Calculated properties

Calculations on Al1 Rh1 Y4 Zn2 in R3̄m, rhombohedral with r²SCAN yield an unscreened plasma frequency of 3.50 eV, a r.m.s. Fermi speed of 4.28 ×10⁵ m/s, a bulk resistivity × electron mean free path of 19.2 ×10⁻¹⁶ Ω m², a minimum unscreened plasma frequency of 3.13 eV, a largest principal plasma frequency of 3.67 eV and a resistivity × MFP along the best axis of 17.5 ×10⁻¹⁶ Ω m². With r2SCAN+rVV10, we obtain for Au1 In1 S2 in P2₁, monoclinic an occupied S 3p band center relative to the valence band maximum of -3.27 eV. With r2SCAN shifted to the HSE06 gap, we obtain for I3 O13 Tl1 V2 in Ima2, orthorhombic a RI at 589 nm (along a) of 2.61, a nb(589 nm) of 2.24 and a refractive index nc at 589 nm of 2.23. With r²SCAN, we obtain for B4 Mo2 Ta1 in Immm, orthorhombic a ratio of absorption cross-section to particle volume for a small sphere suspended in water at wavelengths of 400 to 700 nm of 16 μm²/μm³ and a ratio of absorption cross-section to particle volume for a small sphere suspended in water at wavelengths of 700 to 1350 nm of 3.1 μm²/μm³. With r²SCAN, we obtain for B8 La9 Na3 O27 in P6̄2m, hexagonal a stiffness coefficient c11 of 226 GPa, a stiffness coefficient c12 of 84.6 GPa, a stiffness coefficient c13 of 76.5 GPa, a stiffness coefficient c33 of 155 GPa and a stiffness coefficient c44 of 43.0 GPa. Calculations on Ba4 Ni1 O12 Re2 in R3̄m, rhombohedral with r2SCAN+U yield an occupation n_2p per O atom of 5.0 and an occupied O 2p band center relative to the valence band maximum of -2.12 eV. Calculations on La2MnPt3Si4 in P-4m2 with r²SCAN yield a Vzz(La) of 4.75 ×10²¹ V/m², a La quadrupolar asymmetry parameter ηQ of 0.09, an absolute value of eQV_zz/h at the lanthanum nucleus of 23.6 MHz, a maximum lanthanum nuclear quadrupole resonance (NQR) frequency of 5.06 MHz, a Vzz(Mn) of -2.48 ×10²¹ V/m² and a Mn quadrupolar asymmetry parameter ηQ of 0.56. With r2SCAN+rVV10 shifted to the HSE06 gap, we obtain for Ca6 Po1 Se5 in C2/m, monoclinic a n∞ of 2.32, an electronic dielectric constant of 5.37, a refractive index n (λ = 589 nm) of 2.45, a long-wavelength refractive-index anisotropy of 0.001, a Δn at 589 nm of 0.001 and a Vd of 13. Calculations on ScZrGe2 in P2/c with r²SCAN yield a maximum ρλ over the transport axes of 44.9 ×10⁻¹⁶ Ω m². With r²SCAN, we obtain for Ag5 Au1 Sn2 in Pbam, orthorhombic an Ag 4d partial density of states at the Fermi level per eV per Ag atom of 0.056, an Au 5d partial density of states at the Fermi level per eV per Au atom of 0.10, a Sn 5s partial density of states at the Fermi level per eV per Sn atom of 0.11 and a Sn 5p partial density of states at the Fermi level per eV per Sn atom of 0.63. Calculations on Cl6 K1 Li1 Pu1 in P3̄1c, trigonal with r2SCAN+rVV10 yield a formation energy from the elements of -2.19 eV atom⁻¹. With r²SCAN, we obtain for Ba3 Ge4 Pd2 in C2/m, monoclinic an occupation n_5p per Ba atom of 6.0, a normalized first moment of the occupied Ba 5p projected density of states about EF of -13.66 eV, an occupation n_4d per Pd atom of 9.4, a normalized first moment of the occupied Pd 4d projected density of states about EF of -3.08 eV, an occupation n_4s per Ge atom of 1.6 and a normalized first moment of the occupied Ge 4s projected density of states about EF of -8.33 eV.